| Formula | Symmetry | System | Method | Remark | Result |
|---|---|---|---|---|---|
| PrPd2Cu3 | Imm2 | (013) facet | r2SCAN | - | surface energy σ 1.45 J/m^2 |
| OsAsSe | P2_1/c | - | r2SCAN | - | compression modulus 157 GPa |
| AgZn2O(BO3) | P1 | - | r2SCAN+rVV10 | - | elastic shear modulus 24 GPa; Young's modulus 65 GPa |
| Hf3NiO | Cmcm | - | r2SCAN | - | density ρ 13.14 g/cm³; atomisation energy per atom 6.68 eV per atom; DOS(E_F) 0.617 per eV per atom |
| NaBa2O | Cmme | - | r2SCAN | - | density ρ 2.87 g/cm³; E_hull (compound itself excluded from the hull) -32 meV atom⁻¹; atomisation energy per atom 3.42 eV per atom; DOS(E_F) 0.50 per eV per atom |
| Sc6F | P-31m | - | r2SCAN | the magnetic order is undecided | magnetization M 0.34 μ_B/atom |
| C15 TaV2 | Fd-3m | - | LDA | - | magnetization M 0.00 μ_B/atom |
| BaGe2 | Pnma | (010) facet | r2SCAN | - | surface energy σ 0.51 J/m^2 |
| Sc2Zr3N4 | C2/m | (103) surface | r2SCAN | - | surface energy σ 1.55 J/m^2 |
| RhPSe | P213 | (100) surface | r2SCAN | - | surface energy σ 1.18 J/m^2 |
| Zr6AuBi2 | P-62m | - | r2SCAN | - | volume 23.1 Å3/atom |
| SrCa7Zn8O16 | Cm | - | r2SCANh | - | volume 12.1 Å3/atom |